| crystal | space group | method | result |
|---|---|---|---|
| GaNa2BO4 | P-1 | r2SCAN | density 3.61 g/cm³; cohesive energy 5.01 eV/atom |
| Pd2CuF6 | P21/c | r2SCAN | density 5.49 g/cm³; energy above competing phases 10 meV/atom; cohesive energy 3.47 eV/atom |
| FeBi2Te5 | P-3m1 | r2SCAN+rVV10 | density 6.88 g/cm³; energy above competing phases 94 meV/atom; cohesive energy 2.93 eV/atom; states at Fermi level 0.09 per eV per atom |
| Be2ZnNa2O4 | Cm | r2SCAN | density 2.86 g/cm³; energy above competing phases 151 meV/atom; cohesive energy 4.54 eV/atom |
| Sc2BiF3 | Amm2 | r2SCAN+rVV10 | density 5.09 g/cm³; energy above competing phases 105 meV/atom; cohesive energy 5.31 eV/atom; states at Fermi level 0.02 per eV per atom |
| NiSb2Te5 | R-3m | r2SCAN+rVV10 | density 6.94 g/cm³; energy above competing phases 65 meV/atom; cohesive energy 2.98 eV/atom; states at Fermi level 0.41 per eV per atom |
| Bi3Co | P-3 | r2SCAN+rVV10 | density 9.75 g/cm³; energy above competing phases 132 meV/atom; cohesive energy 3.03 eV/atom; states at Fermi level 0.51 per eV per atom |
| Cu2FeHf | Pmmn | r2SCAN | density 10.81 g/cm³; energy above competing phases 180 meV/atom; cohesive energy 4.72 eV/atom; states at Fermi level 0.52 per eV per atom |
| WMgNa4O6 | C2/m | r2SCAN+rVV10 | density 4.97 g/cm³; energy above competing phases 62 meV/atom; cohesive energy 4.94 eV/atom |
| Sr5GeAs2 | C2/c | r2SCAN | density 4.09 g/cm³; energy above competing phases 8 meV/atom; cohesive energy 3.40 eV/atom |
| CrVB2 | Amm2 | r2SCAN | density 6.03 g/cm³; energy above competing phases 1 meV/atom; cohesive energy 5.80 eV/atom; states at Fermi level 0.55 per eV per atom |
| Th2HfO6 | P2/c | r2SCAN | density 9.78 g/cm³; energy above competing phases 42 meV/atom; cohesive energy 7.94 eV/atom |